According to HSE06 (partly with r²SCAN force constants) + T-matrix and Boltzmann transport, I on P's site in zinc-blende InP in F-43m (charge +2, no free-carrier scattering, 1e20 defects/cm³) (remark: the same calculation in r2SCAN missed its lab check on dopants that give free carriers; the defect's scattering is probably a little low) has a mean phonon-defect scattering rate from the force-constant change alone (0.5 THz) of 0.067 ns⁻¹, a mean phonon-defect scattering rate from the force-constant change alone (1 THz) of 2.0 ns⁻¹, a mean phonon-defect scattering rate from the force-constant change alone (1.5 THz) of 43 ns⁻¹, a mean phonon-defect scattering rate from the force-constant change alone (2 THz) of 65 ns⁻¹ and a mean phonon-defect scattering rate from the force-constant change alone (3 THz) of 35 ns⁻¹. At the PBEsol (partly with r²SCAN force constants) + T-matrix and Boltzmann transport level, the Fe_i defect in w-aluminum nitride (defect conc. 1E20/cm³, zero charge, 2 unpaired e⁻) (remark: the same calculation in r2SCAN missed its lab check; leaves out scattering by the defect's spin or reorientation) shows a mean phonon-defect scattering rate from the force-constant change alone (2 THz) of 0.56 ns⁻¹, a mean phonon-defect scattering rate from the force-constant change alone (3 THz) of 3.6 ns⁻¹, a mean phonon-defect scattering rate from the force-constant change alone (4 THz) of 16 ns⁻¹, a mean phonon-defect scattering rate from the force-constant change alone (6 THz) of 130 ns⁻¹, a mean phonon-defect scattering rate from the force-constant change alone (8 THz) of 110 ns⁻¹ and a mean phonon-defect scattering rate from the force-constant change alone (12 THz) of 130 ns⁻¹. According to HSE06 (partly with r²SCAN force constants) + T-matrix and Boltzmann transport, the Sc_Si defect in beta-silicon carbide (defect charge -1, concentration 1e20 cm⁻³, carrier-phonon scattering not included) (remark: the same calculation in r2SCAN missed its lab check on dopants that give free carriers; the defect's scattering is probably a little low; from a small supercell, whose images affect the defect strongly) has a mean phonon-defect scattering rate from the force-constant change alone (2 THz) of 0.21 ns⁻¹, a mean phonon-defect scattering rate from the force-constant change alone (3 THz) of 1.1 ns⁻¹, a mean phonon-defect scattering rate from the force-constant change alone (4 THz) of 4.6 ns⁻¹, a mean phonon-defect scattering rate from the force-constant change alone (6 THz) of 76 ns⁻¹, a mean phonon-defect scattering rate from the force-constant change alone (8 THz) of 150 ns⁻¹ and a mean phonon-defect scattering rate from the force-constant change alone (12 THz) of 37 ns⁻¹. According to PBEsol (partly with r²SCAN force constants) + T-matrix and Boltzmann transport, the Cu_i defect in boron nitride (BN) in #216 (defect charge -1, concentration 1e20 cm⁻³, carrier-phonon scattering not included) (remark: the same calculation in r2SCAN missed its lab check on dopants that give free carriers; the defect's scattering is probably a little low; from a small supercell, whose images affect the defect strongly) has a mean phonon-defect scattering rate from the force-constant change alone (3 THz) of 0.52 ns⁻¹, a mean phonon-defect scattering rate from the force-constant change alone (4 THz) of 1.9 ns⁻¹, a mean phonon-defect scattering rate from the force-constant change alone (6 THz) of 15 ns⁻¹, a mean phonon-defect scattering rate from the force-constant change alone (8 THz) of 150 ns⁻¹, a mean phonon-defect scattering rate from the force-constant change alone (12 THz) of 210 ns⁻¹ and a mean phonon-defect scattering rate from the force-constant change alone (16 THz) of 190 ns⁻¹. At the PBEsol (partly with r²SCAN force constants) + T-matrix and Boltzmann transport level, the Mo_i defect in zinc-blende gallium(III) arsenide (neutral, defect concentration 1 × 10²⁰ cm⁻³) (remark: the same calculation in r2SCAN missed its lab check; from a small supercell, whose images affect the defect strongly; the force constants are rough) shows a mean phonon-defect scattering rate from the force-constant change alone (0.5 THz) of 0.050 ns⁻¹, a mean phonon-defect scattering rate from the force-constant change alone (1 THz) of 1.5 ns⁻¹, a mean phonon-defect scattering rate from the force-constant change alone (1.5 THz) of 120 ns⁻¹, a mean phonon-defect scattering rate from the force-constant change alone (2 THz) of 100 ns⁻¹, a mean phonon-defect scattering rate from the force-constant change alone (3 THz) of 86 ns⁻¹ and a mean phonon-defect scattering rate from the force-constant change alone (4 THz) of 79 ns⁻¹. At the HSE06 (partly with r²SCAN force constants) + T-matrix and Boltzmann transport level, the In_C defect in carbon (C) in #227 (q = +1, S = 2/2, without phonon–carrier scattering, n_def = 1×10²⁰ cm⁻³) (remark: the same calculation in r2SCAN missed its lab check on dopants that give free carriers; leaves out scattering by the defect's spin or reorientation; rough, as its spin state depends on the k-points) shows a mean phonon-defect scattering rate from the force-constant change alone (4 THz) of 1.6 ns⁻¹, a mean phonon-defect scattering rate from the force-constant change alone (6 THz) of 9.9 ns⁻¹, a mean phonon-defect scattering rate from the force-constant change alone (8 THz) of 42 ns⁻¹, a mean phonon-defect scattering rate from the force-constant change alone (12 THz) of 310 ns⁻¹, a mean phonon-defect scattering rate from the force-constant change alone (16 THz) of 250 ns⁻¹ and a mean phonon-defect scattering rate from the force-constant change alone (24 THz) of 130 ns⁻¹. According to r²SCAN + T-matrix and Boltzmann transport, the Cu_Ge defect in diamond-cubic germanium (defect charge -3, concentration 1e20 cm⁻³, carrier-phonon scattering not included) (remark: this method missed its lab check on dopants that give free carriers; sensitive to a small gap between the defect's levels) has a mean phonon-defect scattering rate from the force-constant change alone (0.5 THz) of 0.059 ns⁻¹, a mean phonon-defect scattering rate from the force-constant change alone (1 THz) of 1.1 ns⁻¹, a mean phonon-defect scattering rate from the force-constant change alone (1.5 THz) of 8.7 ns⁻¹, a mean phonon-defect scattering rate from the force-constant change alone (2 THz) of 73 ns⁻¹, a mean phonon-defect scattering rate from the force-constant change alone (3 THz) of 50 ns⁻¹ and a mean phonon-defect scattering rate from the force-constant change alone (4 THz) of 10 ns⁻¹. According to HSE06 (partly with r²SCAN force constants) + T-matrix and Boltzmann transport, the Al_In defect in bixbyite indium(III) oxide in #206 (In site with S6 symmetry, charge state +2, free-carrier scattering neglected, defect concentration 1 × 10²⁰ cm⁻³) (remark: the same calculation in r2SCAN missed its lab check on dopants that give free carriers; the defect's scattering is probably a little low; rough, as an atom is too loosely held to be harmonic) has a mean phonon-defect scattering rate from the force-constant change alone (0.5 THz) of 4.1 ns⁻¹, a mean phonon-defect scattering rate from the force-constant change alone (1 THz) of 320 ns⁻¹, a mean phonon-defect scattering rate from the force-constant change alone (1.5 THz) of 40 ns⁻¹, a mean phonon-defect scattering rate from the force-constant change alone (2 THz) of 35 ns⁻¹, a mean phonon-defect scattering rate from the force-constant change alone (3 THz) of 110 ns⁻¹ and a mean phonon-defect scattering rate from the force-constant change alone (4 THz) of 110 ns⁻¹. According to r²SCAN + T-matrix and Boltzmann transport, the S_As defect in cubic boron arsenide (defect charge +1, concentration 1e20 cm⁻³, carrier-phonon scattering not included) (remark: this method missed its lab check on dopants that give free carriers) has a mean phonon-defect scattering rate from the force-constant change alone (1.5 THz) of 0.012 ns⁻¹, a mean phonon-defect scattering rate from the force-constant change alone (2 THz) of 0.034 ns⁻¹, a mean phonon-defect scattering rate from the force-constant change alone (3 THz) of 0.15 ns⁻¹, a mean phonon-defect scattering rate from the force-constant change alone (4 THz) of 0.58 ns⁻¹, a mean phonon-defect scattering rate from the force-constant change alone (6 THz) of 4.6 ns⁻¹ and a mean phonon-defect scattering rate from the force-constant change alone (8 THz) of 32 ns⁻¹. According to HSE06 (partly with r²SCAN force constants) + T-matrix and Boltzmann transport, the Ca_Zn defect in indium gallium zinc oxide (ZnInGaO4) in #160 (ordered structure, neutral charge state, defect concentration 1×10²⁰ cm⁻³) (remark: the same calculation in r2SCAN missed its lab check; the real, disordered material conducts heat much less well) has a mean phonon-defect scattering rate from the force-constant change alone (0.5 THz) of 0.020 ns⁻¹, a mean phonon-defect scattering rate from the force-constant change alone (1 THz) of 0.28 ns⁻¹, a mean phonon-defect scattering rate from the force-constant change alone (1.5 THz) of 2.0 ns⁻¹, a mean phonon-defect scattering rate from the force-constant change alone (2 THz) of 6.1 ns⁻¹, a mean phonon-defect scattering rate from the force-constant change alone (3 THz) of 38 ns⁻¹ and a mean phonon-defect scattering rate from the force-constant change alone (4 THz) of 17 ns⁻¹. At the r²SCAN + T-matrix and Boltzmann transport level, the H_i defect in corundum (aluminum oxide) (defect charge +1, concentration 1e20 cm⁻³, carrier-phonon scattering not included) (remark: this method missed its lab check on dopants that give free carriers; the defect's scattering is probably a little low) shows a mean phonon-defect scattering rate from the force-constant change alone (2 THz) of 0.16 ns⁻¹, a mean phonon-defect scattering rate from the force-constant change alone (3 THz) of 0.91 ns⁻¹, a mean phonon-defect scattering rate from the force-constant change alone (4 THz) of 3.5 ns⁻¹, a mean phonon-defect scattering rate from the force-constant change alone (6 THz) of 36 ns⁻¹, a mean phonon-defect scattering rate from the force-constant change alone (8 THz) of 56 ns⁻¹ and a mean phonon-defect scattering rate from the force-constant change alone (12 THz) of 90 ns⁻¹. According to PBEsol (partly with r²SCAN force constants) + T-matrix and Boltzmann transport, the S_N defect in beta-silicon nitride (1 × 10²⁰ cm⁻³ defects of charge +1 at the N(2c) site on the C_3 axis, excluding scattering by free carriers) (remark: the same calculation in r2SCAN missed its lab check on dopants that give free carriers; the defect's scattering is probably a little low; this method makes the pure crystal's conductivity far too high) has a mean phonon-defect scattering rate from the force-constant change alone (2 THz) of 0.18 ns⁻¹, a mean phonon-defect scattering rate from the force-constant change alone (3 THz) of 1.7 ns⁻¹, a mean phonon-defect scattering rate from the force-constant change alone (4 THz) of 3.3 ns⁻¹, a mean phonon-defect scattering rate from the force-constant change alone (6 THz) of 97 ns⁻¹, a mean phonon-defect scattering rate from the force-constant change alone (8 THz) of 83 ns⁻¹ and a mean phonon-defect scattering rate from the force-constant change alone (12 THz) of 77 ns⁻¹. At the HSE06 (partly with r²SCAN force constants) + T-matrix and Boltzmann transport level, the As_Ga defect in beta-gallium(III) oxide (octahedral Ga site, +2 charge state, free-carrier scattering neglected, defect concentration 1×10²⁰ cm⁻³) (remark: the same calculation in r2SCAN missed its lab check on dopants that give free carriers; the defect's scattering is probably a little low; the longest shear waves are probably too slow) shows a mean phonon-defect scattering rate from the force-constant change alone (1 THz) of 0.14 ns⁻¹. At the HSE06 (partly with r²SCAN force constants) + T-matrix and Boltzmann transport level, the Sn_Al defect in zinc-blende aluminum arsenide (defect charge +1, concentration 1e20 cm⁻³, carrier-phonon scattering not included) (remark: the same calculation in r2SCAN missed its lab check on dopants that give free carriers; the defect's scattering is probably a little low) shows a mean phonon-defect scattering rate from the force-constant change alone (0.5 THz) of 0.00070 ns⁻¹, a mean phonon-defect scattering rate from the force-constant change alone (1 THz) of 0.022 ns⁻¹, a mean phonon-defect scattering rate from the force-constant change alone (1.5 THz) of 0.16 ns⁻¹, a mean phonon-defect scattering rate from the force-constant change alone (2 THz) of 0.78 ns⁻¹, a mean phonon-defect scattering rate from the force-constant change alone (3 THz) of 15 ns⁻¹ and a mean phonon-defect scattering rate from the force-constant change alone (4 THz) of 6.0 ns⁻¹. At the r²SCAN + T-matrix and Boltzmann transport level, substitutional vanadium on the Sn site in rutile stannic oxide (defect charge +1, concentration 1e20 cm⁻³, carrier-phonon scattering not included) (remark: this method missed its lab check on dopants that give free carriers; the defect's scattering is probably a little low; the change in the bonds probably reaches beyond the atoms calculated) shows a mean phonon-defect scattering rate from the force-constant change alone (1.5 THz) of 0.97 ns⁻¹, a mean phonon-defect scattering rate from the force-constant change alone (2 THz) of 82 ns⁻¹, a mean phonon-defect scattering rate from the force-constant change alone (3 THz) of 53 ns⁻¹, a mean phonon-defect scattering rate from the force-constant change alone (4 THz) of 66 ns⁻¹, a mean phonon-defect scattering rate from the force-constant change alone (6 THz) of 45 ns⁻¹ and a mean phonon-defect scattering rate from the force-constant change alone (8 THz) of 100 ns⁻¹. According to r²SCAN + T-matrix and Boltzmann transport, the Br_Ge defect in zinc-blende Ge0.5Si0.5 (ordered host, 1×10²⁰ defects per cm³ in charge state +1, excluding free-carrier scattering) (remark: this method missed its lab check on dopants that give free carriers; rough, as its electronic state depends on the k-points; the real, disordered material conducts heat much less well; rough, as an atom is too loosely held to be harmonic) has a mean phonon-defect scattering rate from the force-constant change alone (0.5 THz) of 0.075 ns⁻¹, a mean phonon-defect scattering rate from the force-constant change alone (1 THz) of 1.4 ns⁻¹, a mean phonon-defect scattering rate from the force-constant change alone (1.5 THz) of 32 ns⁻¹, a mean phonon-defect scattering rate from the force-constant change alone (2 THz) of 110 ns⁻¹, a mean phonon-defect scattering rate from the force-constant change alone (3 THz) of 95 ns⁻¹ and a mean phonon-defect scattering rate from the force-constant change alone (4 THz) of 100 ns⁻¹.